Computed values

We ran PBEsol+DMFT on Heusler-type Mn3Si (under uniaxial strain of +1% in the [111] direction, other dimensions fixed) and found that its largest long-lived d-shell local moment in the paramagnetic state is 2.267 Bohr magnetons and its largest instantaneous d-shell magnetic moment is 2.730 Bohr magnetons.